DFT results

| Compound | Space group | Theory | Remark | Result |
|---|---|---|---|---|
| ordered Mg0.4Cd0.6Te0.2S0.8 | I-4m2, tetragonal | r2SCAN+SOC | - | thermoelectric power of the undoped crystal at 900 K with density-of-states scattering -714 uV/K |
| NaZn4As3 | R-3m | HSE06+SOC | - | thermoelectric power of the undoped crystal at 600 K with density-of-states scattering 224 uV/K; thermoelectric power of the undoped crystal at 900 K with density-of-states scattering 53 uV/K |
| Ir2ZnS4 | Fd-3m, cubic | r2SCAN+SOC | The undoped crystal's own electrons and holes change the coefficient by 10 μV/K or more up to 10¹⁸ per cm³ at 900 K, and the second set's often at heavier doping and lower temperature too. Those values hang on the gap, and on giving electrons and holes the same relaxation time. r2SCAN usually makes a gap too narrow. HSE06 gives these bands a gap of 2.13 eV | thermoelectric power of the undoped crystal at 900 K with density-of-states scattering -616 uV/K |
| chalcopyrite ZnGeAs2 | I-42d, tetragonal | HSE06+SOC | - | thermoelectric power of the undoped crystal at 600 K with density-of-states scattering -804 uV/K; thermoelectric power of the undoped crystal at 900 K with density-of-states scattering -535 uV/K |
| Ba2Ca2Sb2O | I4/mmm | HSE06+SOC | - | thermoelectric power of the undoped crystal at 600 K with density-of-states scattering -209 uV/K; thermoelectric power of the undoped crystal at 900 K with density-of-states scattering -165 uV/K |
| ordered Hg0.5Cd0.5Te | Pmn21, orthorhombic | HSE06+SOC | - | thermoelectric power of the undoped crystal at room temperature with density-of-states scattering -758 uV/K; thermoelectric power of the undoped crystal at 600 K with density-of-states scattering -366 uV/K; thermoelectric power of the undoped crystal at 900 K with density-of-states scattering -238 uV/K |
| WNa6P4 | P63mc, hexagonal | HSE06+SOC | - | thermoelectric power of the undoped crystal at 900 K with density-of-states scattering -376 uV/K |
| IrBi2 | P21/c | HSE06+SOC | - | thermoelectric power of the undoped crystal at room temperature with density-of-states scattering -151 uV/K; thermoelectric power of the undoped crystal at 600 K with density-of-states scattering -98 uV/K; thermoelectric power of the undoped crystal at 900 K with density-of-states scattering -68 uV/K |
| TiGeTe6 | C2/m | r2SCAN+SOC | The undoped crystal's own electrons and holes change the coefficient by 10 μV/K or more up to 10¹⁹ per cm³ at 600 K and up to 10²⁰ at 900 K, and the second set's often at heavier doping and lower temperature too. Those values, of which some even have their sign reversed, hang on the gap, and on giving electrons and holes the same relaxation time. r2SCAN usually makes a gap too narrow. HSE06 gives these bands a gap of 0.48 eV | thermoelectric power of the undoped crystal at room temperature with density-of-states scattering -352 uV/K; thermoelectric power of the undoped crystal at 600 K with density-of-states scattering -112 uV/K; thermoelectric power of the undoped crystal at 900 K with density-of-states scattering -27 uV/K |
| YRh3Si2 | Imma | r2SCAN+SOC | The undoped crystal's own electrons and holes change the coefficient by 10 μV/K or more up to 10²¹ per cm³ at 300 K, up to 10²¹ at 600 K and up to 10²¹ at 900 K, and the second set's often at heavier doping and lower temperature too. Those values hang on the overlap, and on giving electrons and holes the same relaxation time | thermoelectric power of the undoped crystal at room temperature with density-of-states scattering -6 uV/K; thermoelectric power of the undoped crystal at 600 K with density-of-states scattering -6 uV/K; thermoelectric power of the undoped crystal at 900 K with density-of-states scattering -5 uV/K |
| ZrCl | R-3m, rhombohedral | r2SCAN+SOC | The undoped crystal's own electrons and holes change the coefficient by 10 μV/K or more up to 10²⁰ per cm³ at 300 K, up to 10²⁰ at 600 K and up to 10²¹ at 900 K, and the second set's often at heavier doping and lower temperature too. Those values, of which some even have their sign reversed, hang on the overlap, and on giving electrons and holes the same relaxation time. r2SCAN can close a real gap. HSE06 gives these bands no gap | thermoelectric power of the undoped crystal at room temperature with density-of-states scattering 78 uV/K; thermoelectric power of the undoped crystal at 600 K with density-of-states scattering 77 uV/K; thermoelectric power of the undoped crystal at 900 K with density-of-states scattering 69 uV/K |
| BiZnBa2P | P21/m, monoclinic | HSE06+SOC | - | thermoelectric power of the undoped crystal at 600 K with density-of-states scattering 526 uV/K; thermoelectric power of the undoped crystal at 900 K with density-of-states scattering 352 uV/K |